BCRhY in P4/nmm, substitutional Si impurity at the C site, 1/8 substitution / AM05 / density of states within about 0.4 eV of the Fermi level: 0.340 states/eV per atom
B3N2As in P3m1, neutral B vacancy (site 3 of 6), 48-atom cell / HSE06 / density of states within about 0.4 eV of the Fermi level: 0.034 states/eV per atom
Al₉CaY₂ in R-3m, substitutional Lu impurity at the Y site, 1/8 substitution / HSE06 / density of states within about 0.4 eV of the Fermi level: 0.366 states/eV per atom
AlBaSi₂Zn in I-4m2 / AM05 / density of states within about 0.4 eV of the Fermi level: 0.380 states/eV per atom